According to DFT (PBEsol), RuCoAl in I4mm, tetragonal (remark: without LO-TO splitting) has a maximum zone-center phonon frequency (no LO-TO splitting) of 340 1/cm.

At the DFT (PBEsol) level, rhombohedral Bi in R-3m (remark: doubtful) shows a near-Fermi-level density of states (DOS, window half-width ≈ 0.4 eV) of 0.229 states/eV per atom.

At the optB88-vdW level, Pt2SSe2Te in P3m1, trigonal shows a near-Fermi-level density of states (DOS, window half-width ≈ 0.4 eV) of 0.255 states/eV per atom.

According to DFT (PBE), a Se_I center in Ba2OI2 in Ibam, orthorhombic (25% Se) has a net spin magnetisation per cell of 1 μB and a maximum site-projected spin moment of 0.418 μB.

At the DFT (PBEsol) level, a (11-20)-oriented rhombohedral NiS surface (9.4 Å film) shows an electron work function of 5.30 eV.

At the SevenNet-l3i5+D3(BJ) (machine-learned potential) level, an In_Al⁰ center in ScIn2AlO6 in R3, rhombohedral (40-atom cell, from the pure elements) shows a defect formation energy of 3.98 eV.

At the PBE+D3(BJ) level, Pb substituting for Ga (next to 1 Ga and 3 Te) in InGa3Te2Se2 in P3m1 (1 in 12) shows an a of 4.023 Å, a lattice parameter c of 16.41 Å, a ⟨dNN⟩ (dopant site, 4-fold coordination) of 2.879 Å and a relative variation of the volume per atom of 2.338 %.

At the DFT (PBE) level, a (11-20)-oriented InAl2Sb3 surface in P3m1, trigonal (9.0 Å film) shows a VBM depth below vacuum of 4.77 eV.

According to PBE+D2, a C_N center (next to 3 Ga and 3 Sc) in YScGaN3 in P3m1, trigonal (1 in 12) has a maximum site-projected spin moment of 0.349 μB.

According to DFT (PBE), the (100) surface of ScCo2Si2 in I4/mmm (7.5 Å film) (remark: doubtful: it includes the strain energy of another functional's geometry) has a surface energy σ of 2.30 J/m².

According to DFT (r2SCAN), an O_N center in WMoN2 in P-6m2, hexagonal (under +1% of biaxial strain in the (0001) plane, 25% O) has a near-Fermi-level density of states (DOS, window half-width ≈ 0.4 eV) of 0.555 states/eV per atom.

According to PET-OMat-S (machine-learned potential), a (100)-oriented CoPtGeSi surface in P2_1, monoclinic (14.3 Å film) has a surface energy σ of 0.65 J/m².

According to DFT (LDA), a (001)-oriented MnSe2 surface in Pa-3, cubic (8.7 Å film) (remark: not the ground state) has a near-Fermi-level density of states (DOS, window half-width ≈ 0.2 eV) of 0.704 states/eV per atom, a spin polarisation in the vicinity of the Fermi level of -57.88 % and a maximum site-projected spin moment of 3.239 μB.

At the hybrid DFT (HSE06) level, GeSi5N8 in Pm, monoclinic shows a computed maximum gap around the Fermi energy of 5.637 eV and a computed energy separation between the highest filled and lowest empty states of 5.637 eV.

At the DFT (PBE) level, a Si_N center (next to 3 Al and 1 Ga) in Ga4AlN3P2 in Cm, monoclinic (1 in 9) shows a near-Fermi-level density of states (DOS, window half-width ≈ 0.4 eV) of 0.107 states/eV per atom.

At the DFT (PBEsol) level, the (11-20) surface of MgCdSe2 in P3m1 (10.7 Å film) shows a mean nearest-neighbour distance of 2.558 Å, a film thickness (nucleus to nucleus) of 9.005 Å and a minimum nearest-neighbour distance of 2.483 Å.